Within DFT-HSE06, In2Al6As6BiSb [Cm] is found to have an average volume per atom of 26 Å³ per atom. Ca2PbCl6 [P-31m] was studied in PBEsol+D3(BJ), where its average volume per atom equals 27 Å³ per atom. Al3LuSc2O9 [P3m1] was studied in DFT-r2SCAN, where its average volume per atom equals 12 Å³ per atom. Within DFT-PBEsol, Na2AlNiO4 [P2/m] (remark: not the ground state) is found to have an average volume per atom of 10 Å³ per atom. Within DFT-PBEsol, K2BaCd2Se4 [C2/m] is found to have an average volume per atom of 32 Å³ per atom. Cu4Cd2SnSiS2Se6 [Cm] (uniaxial strain ε = +1% along [001]) was studied in DFT-PBEsol, where its average volume per atom equals 22 Å³ per atom. Within MACE-MPA-0 (machine-learned potential), β-CeZnPO ((10-10) plane strained biaxially by +0.75%) is found to have an average volume per atom of 18 Å³ per atom. Ni2AuAgIn2 [Amm2] was studied in DFT-r2SCAN, where its average volume per atom equals 18 Å³ per atom. W2Nb3C5 [R-3m] was studied in DFT-PBEsol, where its average volume per atom equals 11 Å³ per atom. Ta4Mo2C3 [P3m1] was studied in DFT-HSE06, where its average volume per atom equals 13 Å³ per atom. SrAg2GeSi [I4mm] was studied in DFT-PBEsol, where its average volume per atom equals 20 Å³ per atom. Within DFT-HSE06, In4SeS [R-3m] (at 2 GPa) is found to have an average volume per atom of 25 Å³ per atom.